Calculated properties

formula & space group & system & method & remark & result \\
\hline
hexagonal silicon nitride (Si$_{3}$N$_{4}$) & P6$_{3}$/m & β-Si$_{3}$N$_{4}$ structure, uniaxial compression along [2$\bar{1}$$\bar{1}$0], all other stress components relaxed & r²SCAN & the structure may change to another form before the highest stress & lateral strain in the [0001] direction at 14.5% axial compression 2.9 %; lateral strain in the [0001] direction at 14.8% axial compression 2.9 %; lateral strain in the [0001] direction at 15% axial compression 3.0 %; lateral strain in the [0001] direction at 15.2% axial compression 3.1 %; lateral strain in the [0001] direction at 15.5% axial compression 3.1 %; lateral strain in the [0001] direction at 15.8% axial compression 3.2 % \\
cubic titanium nitride (TiN) & Fm$\bar{3}$m & under uniaxial tension along [211], all other stress components relaxed & r²SCAN & - & lateral strain normal to both the tensile axis and [01$\bar{1}$] at 15% elongation -3.2 %; lateral strain normal to both the tensile axis and [01$\bar{1}$] at 17.5% elongation -3.4 %; lateral strain normal to both the tensile axis and [01$\bar{1}$] at 20% elongation -3.7 % \\
GaAs & F-43m & under a constant hydrostatic pressure of 8 GPa, in tension along [100], other stresses relaxed, stress and strain counted from the hydrostatic state & r²SCAN & past the first instability in r2SCAN & lateral strain normal to both the tensile axis and [010] at 27.5% elongation -6.9 %; lateral strain normal to both the tensile axis and [010] at 28.7% elongation -7.3 %; lateral strain normal to both the tensile axis and [010] at 30% elongation -7.7 %; lateral strain normal to both the tensile axis and [010] at 32.5% elongation -9.0 % \\
cubic indium antimonide (InSb) & F$\bar{4}$3m & under uniaxial tension along [100], all other stress components relaxed & r²SCAN & - & lateral strain normal to both the tensile axis and [010] at 1% elongation -0.3 %; lateral strain normal to both the tensile axis and [010] at 2.5% elongation -0.8 %; lateral strain normal to both the tensile axis and [010] at 5% elongation -1.6 %; lateral strain normal to both the tensile axis and [010] at 7.5% elongation -2.3 %; lateral strain normal to both the tensile axis and [010] at 10% elongation -3.0 %; lateral strain normal to both the tensile axis and [010] at 12.5% elongation -3.5 % \\